{"compound": "AuCoNi2Sn4", "space_group": "P2/m", "method": "r2SCAN", "DOS within ~0.4 eV of EF [states/eV per atom]": 0.474}